{"formula": "anatase hafnium(IV) oxide", "case": "at a pressure of 12 GPa", "xc": "optB88-vdW", "calculated bandgap energy [eV]": 4.3, "experiment": "HfO2 (phase not stated) at ambient pressure: band gap 5.6 eV"}
{"formula": "HfIrCu₄", "sg": "F-43m, no. 216", "xc": "sX-LDA", "calculated bandgap energy [eV]": 0.0}
{"formula": "RhCuAl₄", "sg": "P3m1, no. 156", "xc": "MS-B86bl", "calculated bandgap energy [eV]": 0.0}
{"formula": "TaIrAl", "sg": "Imma, no. 74", "xc": "HSEsol", "calculated bandgap energy [eV]": 0.0}